| Formula | Symmetry | Method | B0 [GPa] |
|---|---|---|---|
| TiNi₃Al₂ | P3̄m1 | r²SCAN+rVV10 | 183 |
| La₅PS₄ | I4/mmm | r²SCAN+rVV10 | 86 |